DFT results

DFT-r2SCAN predicts that BaPdSe2O6 [C2/m] has a formation energy from the elements of -1.39 eV atom⁻¹.
PBE hop and exchange barriers with kinetic Monte Carlo predicts that Cu deposited on Pd(100) at 310 K and 0.05 ML/s has a fraction of atoms exchanged into the seed layer of 0.0 %.
learned potential, on a structure that it relaxed and DFT didn't gives the (100) surface of RhTe2 [Pa-3] a ΔE_ads of C* (MLFF energy, MLFF-optimised geometry) of 4.56 eV, a CH3 adsorption energy from relaxation with a machine-learned potential of 0.60 eV and a carbon adsorption energy minus CH3 adsorption energy, relaxed and evaluated with a machine-learning interatomic potential of 3.96 eV.
DFT-PBEsol gives He in an interstitial position in Ti3Ge [I-4] a single-atom helium binding energy in the host of -1.54 eV, a ΔV_rel(He_i) of 3.8 Å³ and a ΔM_tot of the cell on adding one He atom of 0.00 μ_B.
RPBE gives Pt on Ir(111) at 10000 Pa and 250 °C (remark: counted from water less hydrogen) an energy of O* of 2.00 eV.
DFT-r2SCAN predicts that Pr5Pt3 [P63/mcm] has a V/N of 27.0 Å³ per atom.
effective-mass theory with HSE06 parameters and dopant level gives GaP:Mg (N_Mg = 3×10¹⁵ cm⁻³, ε = +0.6%) (remark: the next with an even envelope) an energy splitting to the next level of 32.6 meV.
DFT-r2SCAN gives SrPd3 [Pm-3m] a modulus of rigidity of 29 GPa and an elastic modulus (E) of 78 GPa.
DFT (LDA) gives Nb2Zr2Ca3N8 [C2] a V/N of 12.9 Å³ per atom.
VASP (mBJ) predicts that a 10 µm zinc-blende BN layer doped at 1×10¹⁶ cm⁻³ has a VBR of 3770 V, an E_max at breakdown of 5.10 MV/cm and an electron drift velocity vd at breakdown of 1.44 10⁷ cm/s.
DFT-r2SCAN predicts that Ta4Si3As5 [P-42m] has a calculated density of 9.99 g cm⁻³, a formation energy with respect to competing phases of 69 meV/atom, a cohesive energy (E_coh) of 5.49 eV atom⁻¹ and a N(EF) of 0.24 per eV per atom.
DFT-r2SCAN gives the (010) surface of PrNiH3 [Cmcm] (no spin) a WF of 3.31 eV.
r2SCAN+rVV10 predicts that ZrThTe6 [Pm] has a calculated density of 6.87 g cm⁻³, a formation energy with respect to competing phases of 39 meV/atom and a cohesive energy (E_coh) of 4.37 eV atom⁻¹.
DFT-r2SCAN predicts that ScBiBa2O5 [Ima2] has a V/N of 17.1 Å³ per atom.
r2SCAN+rVV10 gives La3O4I [P4/mmm] a total magnetic moment per atom of 0.00 μB per atom.
DFT-HSE06 predicts that LiNpO4 [P21/c] has a calculated min. direct gap of 3.24 eV.
DFT-r2SCAN gives SrB2S4 [R-3] a calculated VBM–CBM gap of 3.32 eV.
DFT-HSE06 gives P-aurous bromide a calculated VBM–CBM gap of 2.53 eV.
RPBE gives Cu/Ni(111) under +1% strain at 220 °C and 100 Pa (remark: counted from water less hydrogen) an energy of O* of 1.12 eV.
DFT-r2SCAN predicts that the (100) face of NiMgSi [Pnma] (non-spin-polarized) has a WF of 3.25 eV.
DD-r2SCANH with spin-orbit coupling predicts that Ca2CdF6 [Immm] has a calculated VBM–CBM gap of 10.35 eV.
HSE (33% exact exchange) defect energies in mass action predicts that ZnTe doped to 10^20.6 cm⁻³ with lithium and grown at 1000 °C with the anion chemical potential a fraction 1 of the way from the anion-poor to the anion-rich limit has a decimal logarithm of the hole number density per cubic centimetre of 19.75.
DFT-r2SCAN predicts that the (103) face of PdLaGe [I4_1md] has a surface energy σ of 1.20 J m⁻².
DFT-r2SCAN gives FeVP2 [P6_3/mmc] (remark: the magnetic order is undecided) a largest local moment of 1.95 μ_B, a μ0M of 0.00 T, a magnitude of the spin polarization at the Fermi level of 0.0 % and an energy advantage of parallel spin alignment over the best alternative arrangement of -2 meV per magnetic atom.